* Nb4N3 (No. 139), Cl bound to the Nb vacancy, the lowest of the inequivalent Nb sites, Cl next to 5 Nb and 8 N, including the vacancy's formation, Cl taken from Cl2 gas, removed Nb referred to the pure element: RPBE on rescaled r2SCAN geometries (remark: not checked against measurements) energy of solution ΔE_sol (ZPE not included) 1.81 eV, impurity solution energy after r2SCAN zero-point correction 1.85 eV
* NbSi2 (No. 180), In_i: optB86b-vdW on r2SCAN geometries (remark: not checked against measurements; it pushes an atom of Si off its site) In defect formation energy (reference: elemental bulk In) 4.69 eV
* HfB2 (No. 191), Na_Hf, rich limits set by the pure elements or spontaneous vacancies, ignoring other compounds: RPBE on r2SCAN geometries (remark: not checked against measurements; may not be converged with the cell's size) Na impurity formation energy in the Hf-rich limit, referenced to bulk Na 3.96 eV, Na impurity formation energy in the B-rich limit, referenced to bulk Na 1.03 eV
* NbC (No. 225), Ni_C: DFT-r2SCAN (remark: not checked against measurements) solution energy of Ni relative to bulk Ni and diamond 1.97 eV
* Mo2C (Pbcn), B trapped at a vacancy of Mo, B next to 1 C and 4 Mo, including the vacancy's formation, B taken from B2H6 with release of H2, removed Mo referred to the pure element: PBEsol on rescaled r2SCAN geometries (remark: not checked against measurements) energy of solution ΔE_sol (ZPE not included) 2.69 eV, impurity solution energy after r2SCAN zero-point correction 2.35 eV
* Pd2Si (No. 189), Ag_Pd, the lowest of the inequivalent sites: DFT-r2SCAN (remark: not checked against measurements) dissolution energy of Ag with elemental bulk Ag and Pd as reference states 1.03 eV
* amorphous La2Si2O7, one H2O molecule, at one cell's lowest site, centred 2.14 Å from the nearest atom of the undisturbed glass, closest contact H to O 1.52 Å: PBE0-D3(BJ) on r2SCAN+rVV10 geometries (remark: not checked against measurements; a learned potential made the glass; bonds of the glass change; for the intact gas, which may also react with the glass; a lower site may be missing) binding energy of the dissolved species in the host (free gas as zero, negative if bound) -0.94 eV
* WSi2 (I4/mmm), Sb on W's site: optB86b-vdW on r2SCAN geometries (remark: not checked against measurements; may not be converged with the cell's size) dissolution energy of Sb with elemental bulk Sb and W as reference states 6.69 eV
* CoSi2 (No. 225), Be_Co: PBEsol on r2SCAN geometries (remark: not checked against measurements) dissolution energy of Be with elemental bulk Be and Co as reference states 1.51 eV
* NiAl (Pm-3m), Os on Ni's site: DFT-r2SCAN (remark: not checked against measurements) dissolution energy of Os with elemental bulk Os and Ni as reference states 0.48 eV
* MoSi2 (I4/mmm), Re on Si's site: optB86b-vdW on r2SCAN geometries (remark: not checked against measurements; may not be converged with the cell's size) dissolution energy of Re with elemental bulk Re and Si as reference states 3.97 eV
* interstitially incorporated Ga in amorphous Zn2SiO4, charge +3, Fermi level at mid-gap, mean over cells' lowest sites: HSE06 on r2SCAN geometries (remark: not checked against measurements; a learned potential made the glass) solution energy relative to a free Ga atom -4.84 eV
* interstitially incorporated W in amorphous HfO2, charge +6, Fermi level at mid-gap, mean over cells' lowest sites: r2SCAN+rVV10 on r2SCAN geometries (remark: not checked against measurements; a learned potential made the glass) formation energy in the W-rich limit (bulk W reference) 1.51 eV, solution energy relative to a free W atom -6.84 eV
* TaSi2 (No. 180), Re_Ta, rich limits set by the pure elements or spontaneous vacancies, ignoring other compounds: RPBE on r2SCAN geometries (remark: not checked against measurements) Re impurity formation energy in the Ta-rich limit, referenced to bulk Re 0.82 eV, Re impurity formation energy in the Si-rich limit, referenced to bulk Re -0.52 eV
* interstitially incorporated Ni in amorphous MgSiO3, charge -1, Fermi level at mid-gap, mean over cells' lowest sites: PBEsol on r2SCAN geometries (remark: not checked against measurements; a learned potential made the glass) formation energy in the Ni-rich limit (bulk Ni reference) 3.66 eV, solution energy relative to a free Ni atom -1.80 eV
* TaB2 (No. 191), Pd_B: optB86b-vdW on r2SCAN geometries (remark: not checked against measurements) dissolution energy of Pd with elemental bulk Pd and B as reference states 1.98 eV
* HfC (No. 225), F_i, most stable site, F takes a site of C and pushes that atom out, F next to 6 Hf and 1 C, host C displaced off the lattice sites, F taken from HF with release of H2: PBEsol on rescaled r2SCAN geometries (remark: not checked against measurements) energy of solution ΔE_sol (ZPE not included) 3.11 eV, impurity solution energy after r2SCAN zero-point correction 3.05 eV
* Ni3Si (No. 221), Zn_i: DFT-r2SCAN (remark: not checked against measurements; it pushes an atom of Ni off its site) Zn defect formation energy (reference: elemental bulk Zn) 3.93 eV
* amorphous Al3O3N, one Kr atom, at one cell's lowest site, centred 2.48 Å from the nearest atom of the undisturbed glass, closest contact Kr to O 2.75 Å: PBE0-D3(BJ) on r2SCAN+rVV10 geometries (remark: not checked against measurements; a learned potential made the glass) binding energy of the dissolved species in the host (free gas as zero, negative if bound) 1.47 eV
* TiSi2 (No. 63), Mg_Si, the lowest of the inequivalent sites, rich limits set by the pure elements or spontaneous vacancies, ignoring other compounds: optB86b-vdW on r2SCAN geometries (remark: not checked against measurements) Mg impurity formation energy in the Ti-rich limit, referenced to bulk Mg -0.11 eV, Mg impurity formation energy in the Si-rich limit, referenced to bulk Mg 0.74 eV
* Nb2N (No. 162), Sb_Nb: RPBE on r2SCAN geometries (remark: not checked against measurements) dissolution energy of Sb with elemental bulk Sb and Nb as reference states 3.68 eV
* Mo3Al (No. 223), Sn_Mo: PBEsol on r2SCAN geometries (remark: not checked against measurements) dissolution energy of Sn with elemental bulk Sn and Mo as reference states 2.18 eV
* interstitially incorporated Mo in amorphous TiSi2O6, charge 0, mean over cells' lowest sites: HSE06 on r2SCAN geometries (remark: not checked against measurements; a learned potential made the glass; charge or spin leaves the guest in some cells; an electronic state is unsure) solution energy relative to a free Mo atom -2.52 eV
* interstitial Ag atom in a-SiOₓ (x = 1.5), charge -1, Fermi level at mid-gap, mean over cells' lowest sites: HSE06 on r2SCAN geometries (remark: not checked against measurements; the glass is a bond-switching model) solution energy relative to a free Ag atom 0.55 eV
* Ti (No. 194), Ar_i, most stable site, Ar next to 6 Ti, Ar taken from Ar gas: r2SCAN+rVV10 on rescaled r2SCAN geometries (remark: not checked against measurements) energy of solution ΔE_sol (ZPE not included) 5.96 eV, impurity solution energy after r2SCAN zero-point correction 6.01 eV
* an extra Fe atom in amorphous Si3N4, charge -1, Fermi level at mid-gap, mean over cells' lowest sites: r2SCAN+rVV10 on r2SCAN geometries (remark: not checked against measurements; a learned potential made the glass; the guest binds to a flaw of the glass in some cells) formation energy in the Fe-rich limit (bulk Fe reference) 1.81 eV, solution energy relative to a free Fe atom -3.07 eV
* NiSi (No. 62), La_Ni: RPBE on r2SCAN geometries (remark: not checked against measurements) dissolution energy of La with elemental bulk La and Ni as reference states 4.31 eV
* MoP (No. 187), Si_Mo, rich limits set by the pure elements or spontaneous vacancies, ignoring other compounds: optB86b-vdW on r2SCAN geometries (remark: not checked against measurements) Si impurity formation energy in the Mo-rich limit, referenced to bulk Si 3.77 eV, Si impurity formation energy in the P-rich limit, referenced to bulk Si 2.40 eV
* ZrN (Fm-3m), Os on N's site, rich limits set by the pure elements or spontaneous vacancies, ignoring other compounds: RPBE on r2SCAN geometries (remark: not checked against measurements) Os impurity formation energy in the Zr-rich limit, referenced to bulk Os 4.60 eV, Os impurity formation energy in the N-rich limit, referenced to bulk Os 6.57 eV
* interstitially incorporated Au in amorphous HfO2, charge 0, mean over cells' lowest sites: DFT-r2SCAN (remark: not checked against measurements; a learned potential made the glass) formation energy in the Au-rich limit (bulk Au reference) 2.84 eV, solution energy relative to a free Au atom -0.59 eV
* ScAl (No. 221), Mg_Sc, rich limits set by the pure elements or spontaneous vacancies, ignoring other compounds: DFT-r2SCAN (remark: not checked against measurements) Mg impurity formation energy in the Sc-rich limit, referenced to bulk Mg 0.91 eV, Mg impurity formation energy in the Al-rich limit, referenced to bulk Mg -0.08 eV
* interstitially incorporated Ni in amorphous Si2N2O, charge 0, mean over cells' lowest sites: r2SCAN+rVV10 on r2SCAN geometries (remark: not checked against measurements; a learned potential made the glass) formation energy in the Ni-rich limit (bulk Ni reference) 1.32 eV, solution energy relative to a free Ni atom -3.53 eV